DFT results

| Crystal | System | Functional | Remark | ¹⁷O QCC (C_Q) [MHz] |
|---|---|---|---|---|
| amorphous In-Ga-Zn oxide (In:Ga:Zn = 5:1:3) | O atom (bonded to 3 In and 1 Zn; 3.32 Å from the defect) at an O vacancy (charge +2; the missing O was bonded to 3 In; nearest metals In at 2.1 Å, In at 2.4 Å, In at 2.5 Å, Ga at 3.1 Å and Zn at 3.5 Å) | LAK on r2SCAN geometries | such values missed their lab check; a learned potential made the glass; the sign means little, as η is near 1 | -1.13 |